Simulation summary

Experimentally, CaMoO4 (I41/a) has a bulk modulus of 83 GPa. r²SCAN gives CaMoO4 (I41/amd) a bulk modulus B_0 of 80 GPa.

PET-OMAD-S (machine-learned potential) predicts that Cu4HfTe4 (I-42m) has a bulk modulus B_0 of 57 GPa.